Calculated properties

## PtPbBiO6 [P312], +2.4% biaxial strain in (0001), no Poisson relaxation
HSE06 results
remark: without LO-TO splitting
top zone-centre optical mode: 559 cm⁻¹

## LiZn2ScSe4 [I-42m], pressurized to 1.5 GPa
PBEsol results
remark: without LO-TO splitting
top zone-centre optical mode: 383 cm⁻¹

## CsRbLiInH6 [P3m1]
r2SCAN results
remark: without LO-TO splitting
top zone-centre optical mode: 1374 cm⁻¹

## Li2SnO3 [Cmmm], -1.2% uniaxial strain along [100]
rigid-ion Morse (force field) results
remark: without LO-TO splitting
top zone-centre optical mode: 751 cm⁻¹

## V5Pd [Cmmm]
MACE-MPA-0 (machine-learned potential) results
remark: without LO-TO splitting
top zone-centre optical mode: 249 cm⁻¹

## ordered Cs0.5K0.5TlPb [P4mm]
r2SCAN results
remark: without LO-TO splitting
top zone-centre optical mode: 97 cm⁻¹

## NiAu2In4 [R-3m]
PET-OMat-S (machine-learned potential) results
remark: without LO-TO splitting
top zone-centre optical mode: 204 cm⁻¹

## CoPt8 [I4/mmm], -0.75% equibiaxial strain in (001)
MEAM (force field) results
remark: without LO-TO splitting
top zone-centre optical mode: 187 cm⁻¹

## ordered MgS0.25Te0.75 [Amm2]
HSE06 results
remark: without LO-TO splitting
top zone-centre optical mode: 304 cm⁻¹

## Mg2CuAlSe4 [I-42m]
HSE06 results
remark: without LO-TO splitting
top zone-centre optical mode: 352 cm⁻¹

## ordered Cs1.5Rb0.5Te [P-4m2]
r2SCAN results
remark: without LO-TO splitting
top zone-centre optical mode: 79 cm⁻¹

## ordered RbNa0.5Li0.5Te [P-4m2]
PBEsol results
remark: without LO-TO splitting
top zone-centre optical mode: 259 cm⁻¹

## CsRbY2O4 [P-6m2]
PBEsol results
remark: without LO-TO splitting
top zone-centre optical mode: 494 cm⁻¹

## Mg3Zn2S3Se2 [R3m], at 2 GPa
PBEsol results
remark: without LO-TO splitting
top zone-centre optical mode: 394 cm⁻¹

## Ti3C2N [P-3m1], +2.4% uniaxial strain along [1-100], other dimensions held
PBEsol results
remark: without LO-TO splitting
top zone-centre optical mode: 679 cm⁻¹

## gamma-MgH2 [Pbcn], input cell of Pbcn symmetry
PET-OMAD-S (machine-learned potential) results
remark: without LO-TO splitting
top zone-centre optical mode: 1455 cm⁻¹